compound	symmetry	case	measured	functional	remark	magnetic moment [μB/atom]
ReW₃S₅Se₃	P3m1, #156	-	-	hybrid DFT (HSE06)	-	0.06
lithium iron telluride (Li₂FeTe₂)	P-4m2, #115	+1% (001) biaxial strain	-	HSEsol	not the ground state	0.80
copper aluminum tin oxide (CuAlSn₂O₆)	Pmm2, #25	-	-	HSE03	-	0.01
Cr2O3	R-3c	+1% biaxial strain in the (10-10) plane	-	DFT (r2SCAN)	-	0.00
magnesium copper oxide (Mg₅Cu₂O₇)	C2/m, #12	-	-	DFT (PBEsol)	-	0.09
barium lead manganese oxide (BaPbMn₂O₆)	P-6m2, #187	-	-	DFT (PBE)	-	0.60
Co-Ni compound Co₅Ni	P2/m, #10	-1.5% (001) biaxial strain	-	WC	-	1.44
Mn-Fe-Ni compound MnFeNi₂	Pmm2, #25	-	-	SCAN	doubtful: the result may owe much to the strain of another method's geometry	1.87
mercury chromium oxide (Hg₂CrO₃)	C2/c, #15	-	-	PBE+U	-	0.00
manganese cobalt sulfide (MnCoS)	F-43m, #216	-	-	DFT (LDA)	-	1.33
yttrium cobalt fluoride (YCo₂F₈)	I-42m, #121	-	-	PBE+U	-	0.00
Ni-Pd-In-Sn compound Ni₃Pd₃InSn	Pmm2, #25	-	-	DFT (PBEsol)	-	0.18
manganese cobalt germanide (MnCoGe)	P6₃/mmc, #194	-	saturation moment per atom 0.9 μB (Ni2In type)	SCAN	-	1.35
praseodymium indium carbide (Pr₃InC)	Pm-3m, #221	-	-	PBE+D4+U	-	1.26
Fe-Ga-Sn compound Fe₆GaSn	P4/mmm, #123	under 15 GPa	-	DFT (PBEsol)	-	1.65
Gd-La-Pt compound GdLaPt₄	F-43m, #216	-	-	DFT (PBE)	-	1.17
Li2NiTiS4	P2/m	-2% uniaxial strain along [001]	-	DFT (PBEsol)	-	0.10
Zr5Co4Ni	P4/mmm	-	-	DFT (PBE)	-	0.00
VO2	Pnma	+5.4% shear strain between [100] and [001]	-	DFT (PBEsol)	-	0.33
BiCoO2S	Pmm2	-	-	hybrid DFT (HSE06)	-	0.00
Nb-Ru-Fe compound Nb₂RuFe	P4/mmm, #123	-	-	RPBE	-	0.37
Co-Pd compound Co₃Pd	Imm2, #44	ferromagnetic (100) planes stacked antiferromagnetically	-	LAK	-	0.00
W-Co compound WCo	Pm-3m, #221	keeping the TaCo lattice	-	DFT (PBEsol)	-	0.00
HfVSe4	P2/m	-	-	PBE+D3(BJ)	-	0.19